When CeScS3 in Cmcm is calculated with r2SCAN, the average partial charge on cerium by Bader partitioning is 1.90 e, the average partial charge on scandium by Bader partitioning is 1.87 e and the average partial charge on sulfur by Bader partitioning is -1.26 e.

When CrFePt2 in I-4m2, tetragonal is calculated with r2SCAN, the unscreened Drude plasma energy is 4.29 eV, the minimum Drude plasma frequency over polarization directions is 3.63 eV, the plasmonic quality factor −ε_1/ε_2 at 633 nm is 0.06, the solar absorptivity of the opaque material is 38 %, the visible light transmittance of a 10 nm film is 15 % and the width of the hyperbolic region is 0.00 eV.

We ran r2SCAN on HfRh6Ge3P in P-6m2 and found that its imaginary part of the dielectric constant due to interband transitions at 3 eV is 15 and its imaginary part of the dielectric constant due to interband transitions at 5 eV is 10.

When SrCa2YS4 in P2/m is calculated with r2SCAN, the maximum ρλ over the transport axes is 32.5 ×10⁻¹⁶ Ω m².

When Ag2SbSeS2 in Cmc21 is calculated with r²SCAN+rVV10, the imaginary part of the dielectric constant due to interband transitions at 3 eV is 6.2 and the imaginary part of the dielectric constant due to interband transitions at 5 eV is 5.5.

We ran r2SCAN on AlBaPd2 in Pmmn, orthorhombic and found that its volume per atom is 23.9 A^3/atom.

When Pu2SbSe6Tl3 in C2/m, monoclinic is calculated with r²SCAN+rVV10, the electron DOS mass m_de is 5.2 m₀, the conduction band effective density of states N_c at room temperature is 3e+20 cm⁻³, the spacing of the two lowest conduction bands in the spin channel of the CBM is 0.01 eV, the m_h is 2.8 m₀, the m*_DOS,h is 2.5 m₀ and the N_v at room temperature is 9.7e+19 cm⁻³.

We ran r2SCAN on CrPd6Ta in P4/mmm, tetragonal and found that its elastic constant C11 is 273 GPa, its elastic constant C12 is 147 GPa, its elastic constant C13 is 144 GPa, its elastic constant C33 is 264 GPa, its elastic constant C44 is 107 GPa and its elastic constant C66 is 116 GPa.